Computed values

| compound | space group | case | method | remark | result |
|---|---|---|---|---|---|
| HfZrO4 | Pc | Rh on Hf's site, net spin 1 μB at charge -2 and 0 μB at charge -3, in a metastable form at charge -2 | hybrid DFT (HSE06) | the host also self-traps holes; such barriers missed their lab check, and real ones can be far lower | E<sub>b</sub> (Marcus), hole capture, q = -3 1.28 eV |
| 4H-SiC | P63mc | O on C's site next to interstitial H, on the quasi-cubic site of C, net spin 1 μB at charge 0 and 0 μB at charge -1, in a metastable form at charge 0 | hybrid DFT (HSE06) | one vibration describes it poorly; from an extrapolated curve; such barriers missed their lab check, and real ones can be far lower | Marcus electron-capture barrier, q = 0 0.17 eV; E<sub>b</sub> (Marcus), hole capture, q = -1 0.69 eV |
| beta-Ga<sub>2</sub>O<sub>3</sub> | C2/m, No. 12 | V<sub>Ga</sub>–H<sub>i</sub> complex, 4-fold O-coordinated Ga site, mean distance 1.84 Å, total magnetic moment 2 μB for q = +2 and 1 μB for q = +1 | DD-r2SCAN | the same atoms are lower as another defect; the carrier changes its orbital on the way; one vibration describes it poorly; such barriers missed their lab check, and real ones can be far lower | Marcus electron-capture barrier, q = +2 0.28 eV |
| monoclinic ZrO2 | P21/c | Ga on Zr's site, net spin 2 μB at charge +1 and 1 μB at charge 0, in a metastable form at charge 0 | HISS | the same atoms are lower as another defect; from an extrapolated curve; such barriers missed their lab check, and real ones can be far lower | Marcus electron-capture barrier, q = +1 1.77 eV |